Computed values

crystal & symmetry & system & functional & result \\
\hline
tetragonal SrMg$_8$Ir$_4$ & I4/mmm, #139 & Mössbauer signal from 193Ir nuclei & r2SCAN meta-GGA & δ$_{IS}$ (Ir, rel. to Ir metal) 0.45 mm/s \\
orthorhombic NdNiGa$_4$ & Cmcm, #63 & - & r2SCAN meta-GGA & Nd 5d electron count per atom (filled states) 2.4; normalized first moment of the occupied Nd 5d projected density of states about E$_F$ -2.78 eV; Ni 3d electron count per atom (filled states) 8.9; normalized first moment of the occupied Ni 3d projected density of states about E$_F$ -2.36 eV; Ga 4s electron count per atom (filled states) 1.1; normalized first moment of the occupied Ga 4s projected density of states about E$_F$ -6.47 eV \\
CuPdF4 & Pnc2 & - & r²SCAN+U & Bader partial charge averaged over Cu sites 1.47 e; Bader partial charge averaged over Pd sites 1.34 e; Bader partial charge averaged over F sites -0.70 e \\
monoclinic CaNiRhO$_4$ & C2/c, #15 & - & r²SCAN+U & worst-axis resistivity scaling figure of merit ρ$_0$ × λ 291 ×10⁻¹⁶ Ω m²; transport spin polarization 100 % \\
tetragonal SrBi$_2$Sb & P4/mmm, #123 & - & r²SCAN+rVV10 & reflectivity at 450 nm 73 %; reflectivity at 550 nm 76 %; reflectivity at 633 nm 79 %; reflectivity at 650 nm 79 % \\
La8PdAs3Te4 & R-3m & - & r²SCAN+rVV10 & V$_{zz}$(As) -1.20 ×10²¹ V/m²; EFG asymmetry (As) 0.89; modulus of the arsenic nuclear quadrupole coupling e²Qq/h 9.02 MHz; highest zero-field quadrupole resonance frequency of the As nuclei 5.08 MHz \\
tetragonal Sr$_2$Pt$_4$GeSi$_3$ & P$\bar{4}$m2, #115 & - & r2SCAN meta-GGA & shear modulus G 41.5 GPa; Young's modulus E 112 GPa; transverse contraction ratio 0.35; ρ 9.91 g cm⁻³; bulk modulus −V(∂P/∂V) 124 GPa; universal anisotropy 1.3 \\
Ba2FeO4 & I4/mmm & - & r²SCAN+U & transport spin polarization 100 % \\